## solid Zr(C13H19)(C7H7) (C13H19 has SMILES C=C(C)[CH-]C1=CCC2CC1C2(C)C, C7H7 has SMILES C1=CC=C[CH-]C=C1), crystal of discrete molecules, P212121, 4 f.u. per primitive cell
PBE0-D4//rev-vdW-DF2 results
remark: the same calculation in rev-vdW-DF2 missed its lab check on differences between like compounds
magnitude of the static lattice energy (vibrations neglected): 105.9 kJ mol⁻¹
enthalpy of sublimation at 298 K, estimated as the static sublimation energy minus 2RT: 100.9 kJ mol⁻¹
change in D4 dispersion energy on sublimation (static, gas minus crystal): 119.2 kJ mol⁻¹

## F-43m SiGe containing 2.2×10²⁰ cm⁻³ of C_Si defects (0.926% of Si sites), ordered alloy phase, periodic dopants in the neutral charge state, undoped r2SCAN lattice vectors, spin-orbit effects omitted
TASK on r2SCAN geometries results
remark: not checked against measurements
ratio of free-carrier concentration in the host bands to dopant concentration: 0.00

## O vacancy holding two H in amorphous In-Ga-Zn oxide (In:Ga:Zn = 2:1:3)
DFT-r2SCAN results
remark: a learned potential made the glass; not checked against measurements; the RPA puts such levels lower in energy
std. dev. of the charge-state transition level ε(+2/0) over sites: 0.18 eV
standard deviation of the (+2/0) charge transition level over sites, after any downhill hop in each charge state: 0.19 eV

## HI on unpassivated TiN(100), associative (non-dissociative) adsorption at 0.86 nm⁻²
rev-vdW-DF2 results
remark: the same calculation in r2SCAN+rVV10 missed its lab check; the program warned about an electronic state; at best metastable, as a reacted form is lower in r2SCAN+rVV10
E_ads (negative for stable adsorption): -0.37 eV

## Ru (0001), bare, reaction [C4H7O]* + Hf(MeCp)2Me(OMe) → Me* + [C4H7O]Hf(MeCp)2(OMe)* (Hf(MeCp)2Me(OMe) = methoxo(methyl)bis(methylcyclopentadienyl)hafnium) at a full inhibitor layer of butanal (bound by butanal → C4H7O* + ½ H2; 3.8 per nm²), surface cell area 1.57 nm²
rev-vdW-DF2//r2SCAN+rVV10 results
remark: not checked against measurements; an unconfirmed saddle
ETS relative to the separated reactants: 0.89 eV
activation barrier from the adsorbed state: 1.60 eV

## SiF₄* → SiF₃* + F* on Ru/Si-terminated RuSi(110) with the CsCl structure
r2SCAN+rVV10//rev-vdW-DF2 results
remark: not checked against measurements
energy change of the surface reaction, each species adsorbed on its own: -0.22 eV

## gaseous TeEtCl, name: chloro(ethyl)tellurium
binary-encounter-Bethe (BEB) theory on Hartree-Fock orbitals with an ωB97M-V threshold results
remark: not checked against measurements
Maxwellian-averaged ionization rate coefficient at an electron temperature of 2 eV: 7e-16 m³/s
Maxwellian-averaged ionization rate coefficient at an electron temperature of 3 eV: 4.4e-15 m³/s
Maxwellian-averaged ionization rate coefficient at an electron temperature of 5 eV: 2.4e-14 m³/s
Maxwellian-averaged ionization rate coefficient at an electron temperature of 10 eV: 1.1e-13 m³/s

## non-crystalline Si₃N₄ with 4.3 surface NH₂ and 4.3 surface NH per square nanometer, MoO2Cl2 adsorbed on a full inhibitor layer of HCOOH (bound by HCOOH + NH2* → CHO2* + NH3; 4.3 per nm²), less one molecule per cell,, surface cell area 1.16 nm²
transition-state theory on r2SCAN+rVV10 results
remark: not checked against measurements; one patch of a glass that a learned potential made; the slab has a lower form; with estimated vibrations
activation energy for molecular desorption from the Arrhenius equation at 400 °C: 1.14 eV
log10(ν_des / s⁻¹) for desorption of the intact molecule at 400 °C: 16.9
log10 of the rate constant for non-dissociative desorption in s⁻¹ at 250 °C: 5.8
log10 of the rate constant for non-dissociative desorption in s⁻¹ at 400 °C: 8.3
log10 of the rate constant for non-dissociative desorption in s⁻¹ at 550 °C: 9.9

## amorphous SiO2 with 4.1 OH per nm², band of the O-H stretch of weakly hydrogen-bonded OH bonded to Si (one mode per cell) at the reacting site after the step O-H* + SiMe3Cl → O-SiMe3* + HCl, 1.5 nm² cell
DFT-PBEsol results
remark: one small patch, and a learned potential made the glass; the product may have lower forms
mean length of the bonds involved in the stretch: 0.978 Å

## 4H-silicon carbide, C-site Ni, 4H polytype, Ni displaced from the quasi-cubic C site into a vacancy-interstitial-like configuration, q = +2, defect density 1e20 cm^-3, without phonon-carrier scattering
r2SCAN + T-matrix and Boltzmann transport results
remark: this method missed its lab check on dopants that give free carriers
average inverse relaxation time for phonon-defect scattering at 2 THz (mass term only): 0.22 ns⁻¹
average inverse relaxation time for phonon-defect scattering at 3 THz (mass term only): 1.3 ns⁻¹
average inverse relaxation time for phonon-defect scattering at 4 THz (mass term only): 5.6 ns⁻¹
average inverse relaxation time for phonon-defect scattering at 6 THz (mass term only): 76 ns⁻¹
average inverse relaxation time for phonon-defect scattering at 8 THz (mass term only): 130 ns⁻¹
average inverse relaxation time for phonon-defect scattering at 12 THz (mass term only): 53 ns⁻¹

## hydroxylated (1̄11) face of monoclinic-phase HfO₂ with singly coordinated OH at 2.3 nm⁻² and bridging OH at 2.3 nm⁻², band of the antisymmetric C-H stretch of CH3 bonded to C (2 modes per cell) at the reacting site after the step O-H* + ZnEt2 → O-ZnEt* + C2H6, 1.3 nm² surface cell
r2SCAN+rVV10 results
remark: the product may have lower forms
mean length of the bonds involved in the stretch: 1.097 Å
Cartesian IFC between the bonded atoms in the bond direction: 28.6 eV/Å²

## HfSiO4 (I41/amd), vacancy of O next to a vacancy of Si, charge -1, spin 1/2, about C1 symmetry, nucleus: O with 1 Si at 1.62 Å and 2 Hf at 2.25 to 2.27 Å, 2.22 Å from the atom with the most spin
PBEsol on HSE06 geometries results
remark: this charge is never the stable one
isotropic hyperfine parameter a for ¹⁷O: -68.2 MHz
¹⁷O dipolar hyperfine coupling T (A∥ = a_iso + 2T): -16.9 MHz
e²qQ/h for ¹⁷O: -4.04 MHz
∫(ρ↑ − ρ↓) dV over the atom's Voronoi cell: 0.107 electrons

## cyclo[CH(CH3)CH2CH2CH2CH2] adsorbed on Rh(111)
rev-vdW-DF2 results
d(H_ads–Rh_surf), shortest: 2.00 Å
longest C-C bond length in the adsorbate: 1.55 Å
carbon–hydrogen bond length in the adsorbate: 1.14 Å

## α-gallium(III) nitride, Ga-site As, charge state 0, defect concentration 1×10²⁰ cm⁻³, orientational average
r2SCAN + T-matrix and Boltzmann transport results
remark: this method missed its lab check
relative decrease in lattice thermal conductivity κL at 300 K: 52 %
defect contribution to the thermal resistivity at 300 K: 4.5 m K/kW

## w-aluminum nitride, N-site Se, most stable configuration of each charge state
DD-r2SCAN results
remark: not checked against measurements
minimum principal component of the elastic dipole tensor, charge state +1, Fermi level at the valence band maximum (positive for expansion): 18.7 eV
middle eigenvalue of the elastic dipole tensor, charge state +1, EF at the valence band maximum (positive for lattice expansion): 18.7 eV
maximum eigenvalue of the elastic dipole tensor Pij for q = +1 and EF = E_VBM (positive = expansive): 25.8 eV

## the gas-phase dissociation SnOCl2⁺ → SnOCl⁺ (rearranged) + Cl
ωB97M-V//ωB97X-D3(BJ) results
remark: not checked against measurements
dissociation energy (T = 0 K): 1.59 eV

## bare NiAl(110), surface Al atom (bonded to 6 Ni and 4 Al, and to F of the adsorbate; 0.1 Å above the adsorbate-free surface's top heavy atom) beside intact adsorbed TiF4, coverage 1.08 per nm²
r2SCAN ΔSCF on r2SCAN+rVV10 geometries results
remark: its lab check passed, but had no case like this
ΔBE(Al 2p3/2) vs. the substrate peak: 0.57 eV
initial-state component of the Al 2p3/2 binding energy shift with respect to the substrate line: 0.63 eV
final-state contribution to the Al 2p3/2 core-level shift relative to the substrate peak: -0.06 eV

## gaseous MoOCl(NEtMe), name: chloro(ethylmethylamido)oxomolybdenum
ωB97M-V//ωB97X-D3(BJ) results
remark: not checked against measurements
vertical detachment energy (VDE) of the anion: 1.48 eV

## peroxide defect formed by hole self-trapping (charge state +2) in amorphous In-Ga-Zn-O (In:Ga:Zn = 5:1:3), within a few Å of an O atom contributing to the VBM, initially fourfold coordinated by Zn (1.89 Å) and In (2.07, 2.24, 2.24 Å)
DD-PBE0 results
remark: a learned potential made the glass; not checked against measurements, and a related check on crystals missed; one site in one model
charge-state transition level (2+/0) under the CBM: 1.60 eV
charge-state transition level (2+/0) referenced to the VBM: 1.06 eV

## the aqueous oxidation of the Ge-Si bond of GeH2(SiH3)-SiH3 (a cluster model of SiGe) by ClO⁻, 3 further explicit waters, etchant at 1 mol/L, an alternative to the lowest path found, multistep oxidation
ωB97M-V/SMD//B3LYP-D4 results
remark: this method missed its lab check; ωB97M-V's barriers for Ge and SiGe are far above those from measured etch rates
largest free energy barrier at 25 °C measured from the reactants or any preceding minimum: 59.5 kJ mol⁻¹

## native copper oxide modeled as Cu₂O(100) with 5.6 bridging OH nm⁻², 3-hexyne adsorbed, surface cell area 1.43 nm²
transition-state theory on optB88-vdW//r2SCAN+rVV10 results
remark: not checked against measurements
activation energy for molecular desorption from the Arrhenius equation at 250 °C: 0.72 eV
log10 of the rate constant for non-dissociative desorption in s⁻¹ at 150 °C: 8.3
log10 of the rate constant for non-dissociative desorption in s⁻¹ at 250 °C: 9.9
log10 of the rate constant for non-dissociative desorption in s⁻¹ at 350 °C: 11.0
log10 of the rate constant for non-dissociative desorption in s⁻¹ at 450 °C: 11.8

## As substituting for Se in free-standing monolayer 2H-WSe₂
rev-vdW-DF2 results
charge state with the lowest formation energy at midgap EF: -1 e

## Ag at the Cu/SiO₂ coincidence phase boundary, (111) plane of Cu against the O-terminated (0001) plane of α-quartz SiO₂, solute coverage 1 atom per 0.66 nm², 4:1 coincidence cell, 0° rotation, SiO₂ strained 2.8% and 2.8%
DFT-r2SCAN results
remark: not checked against measurements; an idealized interface, with no sites tried inside the SiO2; the conductor would break within itself first; the bare oxygen-rich face may have a lower form
surface segregation energy E_seg^surf relative to substitution in bulk Cu, solute on the Cu fracture surface (negative if bound): -0.92 eV

## the gas-phase dissociative electron attachment e⁻ + AlBr3(SMe2) → AlBr2(SMe2)⁻ + Br
ωB97M-V//ωB97X-D3(BJ) results
remark: not checked against measurements
Eth (thermochemical, 0 K): 2.54 eV

## gaseous VO(OMe)3⁻, doublet, anion of: trimethoxooxovanadium
ωB97X-D3(BJ) results
E_ZPE: 3.455 eV

## gas-phase reaction Se(OEt)2 → Se(OEt) + OEt
CCSD(T)//PBE0-D3(BJ) results
remark: not checked against measurements
BDE at 298 K: 245.7 kJ mol⁻¹

## gaseous VCl3(NMe2), name: trichloro(dimethylamido)vanadium
ωB97X-D3(BJ) results
net atomic charge of vanadium in the Hirshfeld scheme: 0.35 e
lowest Hirshfeld (stockholder) charge at any one chlorine centre: -0.17 e
most positive Hirshfeld charge on a single Cl atom: -0.15 e
Hirshfeld charge of the dimethylamido group: 0.14 e
Hirshfeld spin population ρ_spin(V): 1.06
lowest Hirshfeld spin population on a single Cl atom: 0.02

## Si(110):H with a single H on every topmost Si atom, F atom (bonded to Si of the surface; one of 2 alike) of reacted F2 (split into 2 × F (on Si)), θ = 0.80 nm⁻²
r2SCAN+rVV10 results
remark: other products may be lower
d(F–Si_surf): 1.60 Å
height along the surface normal, measured from the adsorbate-free slab's topmost heavy atom: 2.6 Å

## sp²-bonded amorphous BN, one N2 molecule, at the minimum-energy site of one simulation cell, centre 3.06 Å from the closest atom of the guest-free glass, closest contact N···N = 3.09 Å
r2SCAN+rVV10 results
remark: not checked against measurements; the glass is a bond-switching model; for the intact gas, which may also react with the glass
E(host + dissolved gas) − E(host) − E(free gas): -0.34 eV
zero-point energy correction to the solution energy: 0.03 eV

## low-density a-InGaZnO₄ (ρ = 5.24 g/cm³), O atom (bonded to 1 In, 1 Ga and 1 Zn; 3.10 Å from the defect) at interstitial H (charge +1; as a hydroxyl; nearest metals In at 2.6 Å, In at 2.7 Å, Ga at 3.0 Å, Ga at 3.1 Å and Zn at 3.1 Å)
DFT-r2SCAN results
remark: not checked against measurements; a learned potential made the glass; without the cell's charged background, about 0.2 eV higher per unit of positive charge; with the core hole its sign may differ
O 1s binding energy shift in the initial-state approximation, relative to the O mean in the pristine film: 0.40 eV
initial-state ΔBE(O 1s) vs. the same atom without the defect: 0.10 eV

## amorphous In-Ga oxide (In:Ga = 2:1), In atom (bonded to 6 O; to 5 O without the defect; 2.73 Å from the defect) at interstitial H (charge +1; as a hydroxyl; nearest metals Ga at 2.4 Å, In at 2.7 Å, Ga at 2.8 Å, Ga at 3.0 Å and In at 3.2 Å)
LAK on r2SCAN geometries results
remark: such values missed their lab check, which had only other elements; a learned potential made the glass; the sign means little, as η is near 1
C_Q(¹¹⁵In): -257 MHz

## germanium-doped Hf₀.₂₅Zr₀.₇₅O₂, antipolar orthorhombic phase (Pbca), dopant concentration 6.25% of cation sites, stress-free, Zr₂₃Hf₇Ge₂O₆₄ SQS supercell, one configuration
DFT-PBEsol results
remark: not checked against measurements
ΔE relative to the polar Pca2_1 phase: 11.5 meV per formula unit